compound  space group  system  theory  remark  effective mass of electrons [mₑ]
CuIrS2  P21/m  -  DFT (PBEsol)  -  0.36
MgMn2O8  P-3m1  sheet, 1 layer  rVV10  doubtful  5.32
Mg2GeSiAs4  I-4  -  MS1  doubtful  0.55
Al1 Ga3 In1 P4 Sb1  Pm  -  r2SCAN meta-GGA  doubtful: the gap is so narrow that the bands may be inverted  0.13
Cd1 Mg1 Se2 Te1 Zn1  Cmc2$_{1}$  -  DFT-LDA  -  0.12
As1 P5  Cm  -  DFT-LDA  doubtful: the gap is so narrow that the bands may be inverted  0.38
Ga1 K2 Li1 P2  Ibam  -  HSE06 hybrid DFT  doubtful  0.79
Br6 Na1 Ta1  C2/m  2D form, 1 ML  SG4  doubtful  1.67
Na2CdGeO4  I-4  -  HSE06 hybrid DFT  -  0.38
Ag1 Al1 Se1 Te1  I2$_{1}$2$_{1}$2$_{1}$  -  r2SCAN meta-GGA  -  0.16
Ag1 I4 Li2 Na1  I-42m  -  DFT-LDA  -  0.30
ordered Sn$_{0.1}$Ge$_{0.1}$Si$_{0.8}$  Cm  -  r2SCAN meta-GGA  -  0.26
Ga3SeS2  Cm  sheet, 1 layer  HISS  doubtful  0.23
Al4 Ga1 In1 Sb6  Cm  -  DFT (PBEsol)  -  0.06
Ag2 Cd1 Se1 Si1 Te3  P1  -  r2SCAN meta-GGA  -  0.11
H3 Na1 O2  Pbca  -  HISS  -  0.51
As1 Bi1 Ru3 Ti2  Cm  -  r2SCAN meta-GGA  -  0.41
K1 Se4 Si1 Y1  P2$_{1}$  -  r2SCAN meta-GGA  -  1.04
Ag2 Cd1 Si1 Te4  I-42m  -  r2SCAN meta-GGA  -  0.09
Ag2 Ca1 S2  P-3m1  -  PBEsol+SOC  -  0.14
O4 Sn3 Zn1  Amm2  2D form, number of layers: 2  rVV10  -  0.50
At2 Cd1  R-3m  2D form, number of layers: 2  MGGAC  -  0.41
Ca1 Mg1 O8 S2  P-3m1  -  vdW-DF3-opt1  -  0.62
I1 La1 Pt1  P-3m1  -  r2SCAN+D3(BJ)  -  1.32
Ca1 Pb4 Se3 Te2  Cm  -  SG4  doubtful  0.19
Al1 As2 Ga8 In1 P8  C2  -  r2SCAN meta-GGA  -  0.22
Ga4 Ge2 S1 Se1  I-4  -  DFT (PBEsol)  -  0.04
Br1 Lu1 O1  R-3m  2D form, 1 ML  optB88-vdW  -  0.90
ordered Ba$_{0.5}$Sr$_{0.5}$Te  R-3m  -  TM  -  0.37
Ir1 Lu4 O12 Sc2  P1  -  HISS  doubtful  2.20
ZrBrCl  P21/m  -  HSE06+D3  doubtful  0.63
Hf1 S6 Sn1 Ti1  Cm  -  DFT-LDA  -  0.72